According to r²SCAN+U, BaCrF5 (space group P212121) has a number of electrons in occupied 5p states per Ba atom of 6.0, a centre of gravity of the occupied Ba 5p states with respect to the top of the valence band of -10.27 eV, a number of electrons in occupied 3d states per Cr atom of 3.9, a centre of gravity of the occupied Cr 3d states with respect to the top of the valence band of -1.98 eV, a number of electrons in occupied 2p states per F atom of 5.7 and a centre of gravity of the occupied F 2p states with respect to the top of the valence band of -3.45 eV. According to r2SCAN meta-GGA, InRu4Hf5 (space group No. 123) has a number of electrons in occupied 5p states per In atom of 2.4 and an indium 5p band centre (filled states only, Fermi level at zero) of -2.95 eV. At the r2SCAN meta-GGA level, Zr4Rh5Ir (space group C2/m) shows a number of electrons in occupied 4d states per Zr atom of 2.9, a zirconium 4d band centre (filled states only, Fermi level at zero) of -3.18 eV, a number of electrons in occupied 4d states per Rh atom of 8.3, a rhodium 4d band centre (filled states only, Fermi level at zero) of -2.93 eV, a number of electrons in occupied 5d states per Ir atom of 8.0 and an iridium 5d band centre (filled states only, Fermi level at zero) of -3.14 eV. At the r2SCAN meta-GGA level, Mg2Rh4GaGe (space group P4/mmm) shows a number of electrons in occupied 4d states per Rh atom of 8.6, a rhodium 4d band centre (filled states only, Fermi level at zero) of -2.66 eV, a number of electrons in occupied 4s states per Ga atom of 1.2, a gallium 4s band centre (filled states only, Fermi level at zero) of -7.52 eV, a number of electrons in occupied 4p states per Ga atom of 2.4 and a gallium 4p band centre (filled states only, Fermi level at zero) of -3.82 eV. At the r2SCAN meta-GGA level, Ga5ZnRu6 (space group No. 65) shows a number of electrons in occupied 4d states per Ru atom of 7.5, a ruthenium 4d band centre (filled states only, Fermi level at zero) of -2.07 eV, a number of electrons in occupied 3d states per Zn atom of 9.9, a zinc 3d band centre (filled states only, Fermi level at zero) of -7.06 eV, a number of electrons in occupied 4s states per Ga atom of 1.0 and a gallium 4s band centre (filled states only, Fermi level at zero) of -7.43 eV. At the r²SCAN+rVV10 level, C7H6BNO3 (space group P21/c) shows a number of electrons in occupied 2p states per O atom of 4.7, a centre of gravity of the occupied O 2p states with respect to the top of the valence band of -3.83 eV, a number of electrons in occupied 2p states per N atom of 3.4 and a centre of gravity of the occupied N 2p states with respect to the top of the valence band of -5.75 eV. At the r2SCAN meta-GGA level, Ca6N3HI2 (space group No. 164) shows a number of electrons in occupied 2p states per N atom of 4.9, a centre of gravity of the occupied N 2p states with respect to the top of the valence band of -0.45 eV, a number of electrons in occupied 1s states per H atom of 1.6, a centre of gravity of the occupied H 1s states with respect to the top of the valence band of -2.99 eV, a number of electrons in occupied 5p states per I atom of 5.7 and a centre of gravity of the occupied I 5p states with respect to the top of the valence band of -2.98 eV. According to r2SCAN meta-GGA, Tl3Eu (space group No. 221) has a number of electrons in occupied 5d states per Eu atom of 1.8, a europium 5d band centre (filled states only, Fermi level at zero) of -2.85 eV, a number of electrons in occupied 4f states per Eu atom of 6.8, a europium 4f band centre (filled states only, Fermi level at zero) of -0.50 eV, a number of electrons in occupied 6s states per Tl atom of 1.4 and a thallium 6s band centre (filled states only, Fermi level at zero) of -6.19 eV. According to r2SCAN meta-GGA, AlGaMg2 (space group No. 12) has a number of electrons in occupied 4s states per Ga atom of 1.5, a gallium 4s band centre (filled states only, Fermi level at zero) of -6.01 eV, a number of electrons in occupied 4p states per Ga atom of 2.8, a gallium 4p band centre (filled states only, Fermi level at zero) of -2.99 eV, a number of electrons in occupied 3p states per Al atom of 2.8 and an aluminum 3p band centre (filled states only, Fermi level at zero) of -3.22 eV. At the r²SCAN+rVV10 level, LaSnS (space group P4/nmm) shows a number of electrons in occupied 3p states per S atom of 4.6 and a sulfur 3p band centre (filled states only, Fermi level at zero) of -3.28 eV. At the r2SCAN meta-GGA level, PtPd12Mn3 (space group No. 123) shows a number of electrons in occupied 3d states per Mn atom of 5.4, a manganese 3d band centre (filled states only, Fermi level at zero) of -2.86 eV, a number of electrons in occupied 4d states per Pd atom of 9.3, a palladium 4d band centre (filled states only, Fermi level at zero) of -2.68 eV, a number of electrons in occupied 5d states per Pt atom of 9.0 and a platinum 5d band centre (filled states only, Fermi level at zero) of -2.71 eV. At the r²SCAN+rVV10 level, Ag2La6ON (space group No. 14) shows a number of electrons in occupied 2p states per O atom of 4.8, an oxygen 2p band centre (filled states only, Fermi level at zero) of -5.19 eV, a number of electrons in occupied 2p states per N atom of 3.9 and a nitrogen 2p band centre (filled states only, Fermi level at zero) of -3.21 eV.